Calculated properties

With DFT-r2SCAN, we obtain for Na₄CaSI₄ [I4/mmm, no. 139] a formation energy per atom of -1.6 eV atom⁻¹.

Calculations on the nickel molybdenum oxide Ni₂MoO₅ [Ama2, no. 40] with r2SCAN+U yield a site magnetic moment (max.) of 1.67 μ_B, a μ_0M of 0.00 T and a FM stabilisation energy against the most favourable competing order of -5 meV per magnetic atom.

With DFT-r2SCAN, we obtain for silica (SiO₂) [I4₁/amd, no. 141] a magnetic moment of 0.0 μB per atom.

With r2SCAN+U, we obtain for the cadmium nickel oxide CdNi₂O₄ [I4₁/amd, no. 141] an altermagnetic (AM) stabilisation energy ΔE = min(E_non-AM) − min(E_AM) of -2.0 meV per magnetic atom.

Calculations on KSr₉Ti₆V₄N₂₀ [P1, no. 1] with DFT-r2SCAN yield a formation energy per atom of -1.4 eV atom⁻¹.

Calculations on the (101̄4) facet of Mn-Ni-Al compound MnNi₃Al₄ [R3̄m, no. 166] with DFT-r2SCAN yield a γ_surf of 1.7 J/m2.

With r2SCAN+rVV10, we obtain for Ga2C2ON4 [R-3] a magnetic moment of 0.0 μB per atom.

With DFT-r2SCAN, we obtain for Ag₃InGeO₅ [C2/m, no. 12] a formation energy per atom of -1.1 eV atom⁻¹.

Calculations on the vanadium manganese carbide VMnC [Pna2₁, no. 33] with DFT-r2SCAN yield a magnetic moment of 0.6 μB per atom.

Calculations on the V-W-Cr compound VWCr₂ [Cmmm, no. 65] with DFT-r2SCAN yield a mass per unit volume of 10.33 g/cc, an energy above the lowest-energy combination of other phases of 157 meV atom⁻¹, an E_coh of 4.79 eV atom⁻¹ and a DOS at the Fermi level of 0.67 per eV per atom.

With r2SCAN+DMFT at 600 K with a fixed double counting, paramagnetic, we obtain for the Fe-Co-Pt compound Fe₆CoPt₂ [I4/mmm, no. 139] (double counting: fixed, bands: r2scan, kelvin: 600) a PM-state E_gap (DMFT) of 0.0 eV, a largest dynamically screened local magnetic moment along a single axis in the paramagnetic phase (DMFT) of 2.31 μ_B and a largest unscreened (instantaneous) local moment along one axis within DMFT of 2.64 μ_B.

Calculations on Sr₂Ni₂CoFeN₄ [P1̄, no. 2] with DFT-r2SCAN yield a volume of 15 Å³/atom.